Calculated properties

At the PBEsol level, Si: silicon with 1 Ga added and 3 Si removed, structure 058b03 shows an energy difference ΔE with respect to the starting configuration of -0.05 eV.